Formula; Case; Method; Remark; Result
amorphous InGaZnO4; "Ga atom (neighbours O at 1.86, 1.87, 1.99 and 2.02 Å; H at 1.65 Å; nearest metal Zn at 2.93 Å; 1.65 Å from the defect) at an O vacancy holding one H (charge -1; as H on metal; the missing O was bonded to 3 In and 1 Ga; nearest metals Ga at 2.0 Å, Ga at 2.2 Å, In at 2.3 Å, In at 2.3 Å and In at 2.9 Å)"; HSE06 ΔSCF on r²SCAN geometries; "not checked against measurements; a learned potential made the glass; metals trap two of the electrons, and in HSE06 such forms are almost never as stable as charge +1; includes a lasting rearrangement of the glass; without the cell's charged background, about 0.2 eV higher per unit of positive charge"; core-level Ga 2p binding-energy shift (relative to its element's mean in the defect-free film) -0.37 eV
P–Hg pair (neutral atoms, isolated); lowest electronic state found, the interaction energy over the bare nuclei's repulsion; scalar-relativistic r²SCAN; not checked against measurements; "screening function (2 Å apart) 0.000150; screening function (2.2 Å apart) 4.68e-05; screening function (2.4 Å apart) -9.59e-06; screening function (2.6 Å apart) -2.76e-05"
CH3N(CH3)CH2C(CH3)O* dissociation to CH3N(CH3)CH2C(CH2)O* + H* at the (111) surface of copper; -; rev-vdW-DF2; -; "C-H distance in the transition state (breaking bond) 1.76 Å; magnitude of the transition state's imaginary frequency (rigid slab) 724 cm-1; net Bader charge on the adsorbate in the transition state -0.48 e; zero-point correction to the forward barrier -0.18 eV"
rutile TiO2 with 2 Al for Ti and 1 O vacancy in 16 formula units; lowest arrangement found, (101) film at +1% biaxial strain, space group P1, the ideal rutile cell's axes; DFT-PBEsol; "the same calculation in PBEsol on the r2SCAN+rVV10 structure missed its lab check; the rutile cell can't hold a distortion that may lower it; for one orientation of the dopants"; "optical permittivity along a 6.06; optical permittivity along b 6.08; optical permittivity along c 7.45"
solid Hf(C11H19NSi)Cl2 (C11H19NSi has SMILES CC(C)(C)[N-][Si](C)(C)c1ccc[cH-]1); molecular crystal, space group P-1, 2 formula units per primitive cell, hypothetical packing copied from the Ti analogue, an ordered model of a disordered crystal; rev-vdW-DF2; -; "mean Hf-Cl bond length 2.383 Å; mean Hf-N bond length 2.039 Å; mean Hf-C bond length 2.468 Å; shortest intermolecular Cl-H contact 2.72 Å; shortest intermolecular C-C contact 3.33 Å; shortest intermolecular H-H contact 2.22 Å"
H_i defect in amorphous In-Ga-Zn oxide, cation ratio In:Ga:Zn = 10:1:1; mean over samples; DD-PBE0 + transition-state theory with r²SCAN prefactors; "a learned potential made the glass; the activation energy is too high, to judge by measurements"; "log10 of the defect's diffusivity in cm²/s (charge +1, at 100 °C) -20.3; log10 of the defect's diffusivity in cm²/s (charge +1, at 200 °C) -16.2; log10 of the defect's diffusivity in cm²/s (charge +1, at 300 °C) -13.6; log10 of the defect's diffusivity in cm²/s (charge +1, at 400 °C) -11.7"
neutral Mo atom interacting with a second neutral Mo atom in vacuum; lowest electronic state found, the interaction energy over the bare nuclei's repulsion; scalar-relativistic r²SCAN; not checked against measurements; "screening function (0.3 Å apart) 0.124; screening function (0.35 Å apart) 0.0987; screening function (0.4 Å apart) 0.0800; screening function (0.45 Å apart) 0.0631; screening function (0.5 Å apart) 0.0505; screening function (0.6 Å apart) 0.0341"
ScF3(100) (6-fold coordinated site); reaction Sc* + 3 F* + 3 Sn(acac)2(g) → Sc vacancy + Sc(acac)3(g) + 3 SnF(acac)(g) at a top Sc atom (originally bonded to 6 F), 1.62 nm² cell; ωB97M-V//r²SCAN+rVV10; "r2SCAN+rVV10 missed its lab check on which materials etch; includes a rearrangement of the surface; the vacancy's form may be peculiar to r2SCAN+rVV10"; overall reaction energy per atom removed 2.64 eV